Calculated properties

compound	symmetry	case	theory	result
Fe2MoO4	C2/m, No. 12	-	r²SCAN+U	volume per atom 11.4 Å^3/atom
MnZr2S4	Fd-3m, No. 227	-	DFT (r2SCAN)	bulk modulus B0 86 GPa
NiCoMoS4	P4_122, No. 91	-	r²SCAN+rVV10	ΔEf -0.59 eV per atom
SrZrO3	R-3c	(10-14) surface	DFT (r2SCAN)	γ_surf 1.27 J m-2
BaCuRuO5	P4_2/mmc, No. 131	-	DFT (r2SCAN)	modulus of rigidity 42 GPa; Young modulus 110 GPa
Cr4CH3	R-3m, No. 166	-	DFT (r2SCAN)	volume per atom 7.9 Å^3/atom
Nb3N4	C2/c, No. 15	non-spin-polarized	DFT (r2SCAN)	volume per atom 11.5 Å^3/atom
V2Cr2GaAl	P3m1	-	DFT (r2SCAN)	bulk modulus B0 114 GPa
SbBr2Cl9	P-1	(01-1) surface	r²SCAN+rVV10	γ_surf 0.10 J m-2
ReRuIr2	P-6m2, No. 187	-	DFT (r2SCAN)	ΔEf -0.13 eV per atom
Ag3VO4	Pmn2_1, No. 31	-	DD-r²SCANH with spin-orbit coupling	calculated band gap 2.52 eV
BaTi4Cu2	P4/nmm, No. 129	-	DFT (r2SCAN)	ΔEf -0.07 eV per atom
In2HfO5	P2_1/c, No. 14	-	DFT (r2SCAN)	ΔEf -2.52 eV per atom
chalcopyrite MgGeSb2	-	-	hybrid DFT (HSE06)	calculated smallest valence-to-conduction band separation at the same k-point 0.93 eV
Zr3P6O17F8	P2_1/m, No. 11	-	r²SCAN+rVV10	crystallographic density Dx 3.20 g cm⁻³; energy above the convex hull of competing phases 5 meV atom⁻¹; cohesive energy (E_coh) 5.78 eV per atom
ZrNbWN5	C2/m, No. 12	-	DFT (r2SCAN)	crystallographic density Dx 6.92 g cm⁻³; cohesive energy (E_coh) 6.56 eV per atom